DFT results

BaZnCu in P-6m2, no. 187
functional: r²SCAN+D3(BJ)-ATM
product of resistivity and electron mean free path in the ab plane: 12.75 10⁻¹⁶ Ω m²
c-axis resistivity–mean free path product: 15.99 10⁻¹⁶ Ω m²

Ti3Si in I4/mmm
functional: PBEsol
product of resistivity and electron mean free path in the ab plane: 11.25 10⁻¹⁶ Ω m²
c-axis resistivity–mean free path product: 14.49 10⁻¹⁶ Ω m²

Y2CuTe in R3m, on the lattice of Y2PdTe
functional: PBEsol
product of resistivity and electron mean free path in the ab plane: 18.00 10⁻¹⁶ Ω m²
c-axis resistivity–mean free path product: 17.09 10⁻¹⁶ Ω m²

EuGe2-type barium disilicide, -0.75% biaxial strain in the (0001) plane
functional: r2SCAN
product of resistivity and electron mean free path in the ab plane: 26.87 10⁻¹⁶ Ω m²
c-axis resistivity–mean free path product: 34.00 10⁻¹⁶ Ω m²
strain-induced change in total energy: 1.276 meV per atom
mean in-plane normal stress in the tension-positive convention: -1.079 GPa

Sr2Pt3Sn in R-3m
functional: PBEsol
product of resistivity and electron mean free path in the ab plane: 17.85 10⁻¹⁶ Ω m²
c-axis resistivity–mean free path product: 7.693 10⁻¹⁶ Ω m²
Poisson's ratio (Hill): 0.331
polycrystalline longitudinal sound velocity: 3.762 km/s
polycrystalline transverse sound velocity: 1.891 km/s
Debye characteristic temperature from elastic data: 229.4 K

CaScSe2 in R-3m, on the lattice of CaYSe2
functional: r2SCAN
product of resistivity and electron mean free path in the ab plane: 15.63 10⁻¹⁶ Ω m²
c-axis resistivity–mean free path product: 28.98 10⁻¹⁶ Ω m²

Hf2ZrAg in P4/mmm, no. 123, on the lattice of Hf2NbAg
functional: r2SCAN
product of resistivity and electron mean free path in the ab plane: 7.320 10⁻¹⁶ Ω m²
c-axis resistivity–mean free path product: 14.43 10⁻¹⁶ Ω m²

ZrAg2 in I4/mmm, no. 139, on the lattice of YAg2
functional: r2SCAN
product of resistivity and electron mean free path in the ab plane: 31.39 10⁻¹⁶ Ω m²

Zr4PdAg in P4/mmm, no. 123
functional: PBEsol
product of resistivity and electron mean free path in the ab plane: 15.38 10⁻¹⁶ Ω m²
c-axis resistivity–mean free path product: 25.31 10⁻¹⁶ Ω m²
Poisson's ratio (Hill): 0.329
polycrystalline longitudinal sound velocity: 4.838 km/s
polycrystalline transverse sound velocity: 2.443 km/s
Debye characteristic temperature from elastic data: 300.4 K

Zr2InS in R3m, no. 160
functional: r2SCAN
product of resistivity and electron mean free path in the ab plane: 13.09 10⁻¹⁶ Ω m²
c-axis resistivity–mean free path product: 43.22 10⁻¹⁶ Ω m²

scandium monosulfide in P-6m2, no. 187, on the lattice of ScSe
functional: r2SCAN
product of resistivity and electron mean free path in the ab plane: 9.410 10⁻¹⁶ Ω m²
c-axis resistivity–mean free path product: 13.78 10⁻¹⁶ Ω m²

TaCuAl in I4mm, no. 107
functional: r2SCAN
product of resistivity and electron mean free path in the ab plane: 9.517 10⁻¹⁶ Ω m²
c-axis resistivity–mean free path product: 38.68 10⁻¹⁶ Ω m²